Simulation summary

Y4MgSe7 (Cm)
functional: r2SCAN+rVV10
electron DOS effective mass: 0.78 m_0
effective density of states at the conduction band edge at 300 K: 1.7e+19 cm^-3
E_CB2 − E_CB1: 0.48 eV
hole effective mass mh*: 0.62 m_0
hole density-of-states effective mass: 0.86 m_0
valence-band effective DOS at 300 K: 2e+19 cm^-3

Cr5Rh6Sn (Immm)
functional: DFT-r2SCAN
atomic volume: 14.1 Å³ per atom

monoclinic ZnNiScO4 (C2/c)
functional: DFT-HSE06
calculated direct band gap: 2.21 eV

monoclinic KZnMnCl5 (C2/c)
functional: r2SCAN+U+rVV10
me* at 7° from the ab-plane normal: 0.50 m_0
effective electron mass in the b direction: 0.51 m_0
electron m* at 7° relative to the a axis: 0.67 m_0

triclinic ZnFeO3 (P-1)
functional: r2SCAN+U
me*: 5.10 m_0

rhombohedral Fe6Si (R-3m)
functional: DFT-r2SCAN
unscreened plasma frequency: 5.29 eV
r.m.s. Fermi speed: 4.28 ×10⁵ m/s
ρ0λ product: 9.78 ×10⁻¹⁶ Ω m²
lowest plasma frequency ωp: 4.54 eV
max. plasma freq.: 5.63 eV
ρλ product along the best axis: 8.70 ×10⁻¹⁶ Ω m²

monoclinic LaMn4O(BO3)3 (Cm)
functional: r2SCAN+U shifted to the HSE06 gap
n (λ = 589 nm, E at 8° to c): 1.84
refractive index nb at 589 nm: 1.85
589 nm index of refraction with vibration direction approximately normal to (100): 1.88

tetragonal TlPuO (P4/nmm)
functional: DFT-r2SCAN
principal EFG component Vzz at the Tl site: -19.5 ×10²¹ V/m²
EFG asymmetry (Tl): 0.14
principal EFG component Vzz at the O site: 0.63 ×10²¹ V/m²
EFG asymmetry (O): 0.36
magnitude of e²qQ/h at the O site: 0.391 MHz
highest pure quadrupole resonance frequency of oxygen: 0.115 MHz